Calculated properties

the RPA on formation and cohesion (on PBEsol's orbitals) run on lanthanum platinum silicide (La₂PtSi₃) (space group P6/mmm, no. 191) finished: formation energy in the random phase approximation = -1.01 eV per atom